Au6AgSn5 (Pm) by SOGGA => average DOS within approximately ±0.4 eV of the Fermi level 0.368 states/eV per atom
MnCo (P3̄m1), (101̄0)-oriented surface, t_film = 4.2 Å by MEAM (force field) => surface formation energy 1.6 J/m^2
LiNbFeSn (F-43m) by HSE06 => calculated minimum vertical band gap 1.772 eV
Ag₂SnSe₃ (Cm), neutral Se vacancy (next to 2 Ag and 2 Sn), periodic cell with 36 atoms by HSE06 => calculated widest band gap in the vicinity of the Fermi level 0.669 eV, calculated energy separation between the highest filled and lowest empty states 0.669 eV [experiment: undoped Ag2SnSe3 (phase not stated): band gap = 0.81 eV (293 K, photoelectric gap, photoconductivity)]
MgAu₈Al₂ (C2/m), (100)-oriented surface, t_film = 13.8 Å by HSE06 (remark: doubtful) => average DOS within approximately ±0.2 eV of the Fermi level 0.192 states/eV per atom
Ca4Ag3Ge (R-3m), neutral Ca vacancy (8-fold site), 32-atom cell by HSE06 => average DOS within approximately ±0.4 eV of the Fermi level 0.362 states/eV per atom
K₂MgC₂O₆ (R3̄m), Al atom occupying a C lattice site, substitution level 1/8 by r²SCAN+D3(BJ) (remark: doubtful: the moment doesn't fit the electron count, so bands are partly filled on this k-mesh) => calculated widest band gap in the vicinity of the Fermi level 4.843 eV, calculated energy separation between the highest filled and lowest empty states 0.000 eV
RuNiSi, (001) film, about 10 Å thick (on the ordered crystal's own axes), with Pd for the outermost Ni by HISS => electron work function 4.6 eV
tetragonal Cr₂B, Cl atom occupying a B lattice site, doped with 25% chlorine by PBEsol+DMFT => largest long-lived d-shell local moment in the paramagnetic state 0.288 μ_B, largest instantaneous d-shell magnetic moment 1.994 μ_B
In₃NAsSb (Cm), (010)-oriented surface, t_film = 4.1 Å by LDA => electron affinity χ 3.7 eV
Ti₃NbRu₄ (P4/mmm), neutral interstitial B, 32-atom cell, μ_i = μ_i(pure element) by HSE06 (remark: doubtful: it includes the strain energy of another functional's geometry) => formation energy E_f 0.2 eV
Ba₂AgZn₃In₄ (P4̄m2), neutral In-on-Zn antisite (5-fold site), periodic cell with 30 atoms by r²SCAN => average DOS within approximately ±0.4 eV of the Fermi level 0.483 states/eV per atom
antifluorite Mg₂Ge (Fm3̄m), Ni atom occupying a Mg lattice site, substitution level 1/32 by BLYP (remark: doubtful: the moment doesn't fit the electron count, so bands are partly filled on this k-mesh) => total magnetization of the cell 0.889 μ_B, largest atomic spin magnetic moment 0.546 μ_B
Cd₃Hg₂SeTe₄ (R3m), (112̄0)-oriented surface, t_film = 4.5 Å by r²SCAN+D3(BJ)-ATM => electron affinity χ 3.5 eV
PtCu5Ni (P1) by PBEsol+DMFT => largest long-lived d-shell local moment in the paramagnetic state 0.190 μ_B, largest instantaneous d-shell magnetic moment 0.986 μ_B, mass enhancement factor 1.356
Ca₂Ag₇Al₃ (P2/m), neutral Ag-on-Al antisite (next to 7 Ag and 1 Al), periodic cell with 24 atoms by r²SCAN => mean radial displacement of the defect's first coordination shell (positive outward) 0.056 Å, maximum atomic displacement in the host lattice 0.126 Å
HfAuCuIn (F-43m) by PBEsol => heat of formation -0.3 eV/atom
Cs₂NaAsBr₆ (Fm3̄m), neutral Cs vacancy, 30-atom cell, μ_i = μ_i(pure element) by SOGGA11 (remark: doubtful: it includes the strain energy of another functional's geometry) => formation energy E_f 3.6 eV
Hf2WIrO8 (Cmm2), (010) surface, 10.2 Å film by PBEsol => calculated band gap 0.0 eV
V5Ru2 (C2/m), (001) surface, 13.1 Å film by BLYP => electron work function 2.9 eV
hexagonal ZrO (P6̄2m), Pt atom occupying a Zr lattice site (6-fold site), substitution level 1/27 by r²SCAN => unit-cell edge length a 5.312 Å, length of lattice vector c 3.196 Å, mean dopant–neighbour distance over the 6 closest atoms 2.579 Å, volumetric strain based on volume per atom 1.142 %
La₂Pt₃HfGe₄ (C222), Sb atom occupying a Ge lattice site (site 1 of 3), substitution level 1/12 by PBEsol => average DOS within approximately ±0.4 eV of the Fermi level 0.382 states/eV per atom
HfTi₂NbN₄ (P4mm), B atom occupying a N lattice site (next to 1 Hf, 4 Nb and 1 Ti), substitution level 1/16 by r²SCAN => average DOS within approximately ±0.4 eV of the Fermi level 0.393 states/eV per atom
alpha-RuI₃ (R3̄), freestanding sheet, N = 2 layers by optB88-vdW => cleaving energy 0.3 J/m^2
Ag₃AuSn (Cm) by PBEsol => average DOS within approximately ±0.4 eV of the Fermi level 0.281 states/eV per atom, polycrystalline shear modulus in the Voigt-Reuss-Hill approximation 27.41 GPa, modulus of elasticity (Hill average) 76.06 GPa, Voigt-Reuss-Hill Poisson ratio ν_VRH 0.388, longitudinal acoustic velocity (polycrystalline average) 3.544 km/s, transverse elastic wave velocity in the polycrystal 1.519 km/s
Nb₂Rh (I4/mcm), (101)-oriented surface, t_film = 8.0 Å by r²SCAN => average DOS within approximately ±0.2 eV of the Fermi level 1.133 states/eV per atom
NiF₃, (112̄0) slab, film thickness ~10 Å by HSE06 => largest atomic spin magnetic moment 0.947 μ_B
AgCoF4 (Cmmm), Ir substituting for Co, 1 in 4 by r²SCAN (remark: not the ground state) => total magnetization of the cell 12 μ_B, largest atomic spin magnetic moment 3.053 μ_B
Ag₂Sn₃SiAs₆ (P1) by PBEsol => density ρ 5.612 g/cc, mean nearest-neighbor separation 2.483 Å, unit-cell edge length a 7.224 Å, length of lattice vector b 7.241 Å, length of lattice vector c 7.268 Å, mean interatomic distance between tin and its 4 nearest neighbouring atoms 2.647 Å
Sc₂AuAg₃ (P4mm), Cd atom occupying an Ag lattice site (next to 5 Ag and 5 Sc), substitution level 1/12 by HSE06 => substitution energy E_sub 0.0 eV
Ga₆P₅As (P31m), N atom occupying a P lattice site (site 1 of 2), substitution level 1/15 by HISS => calculated widest band gap in the vicinity of the Fermi level 1.790 eV, calculated energy separation between the highest filled and lowest empty states 1.790 eV
CaMg14Zr (P-6m2) by r²SCAN => unit-cell edge length a 6.502 Å, length of lattice vector c 10.27 Å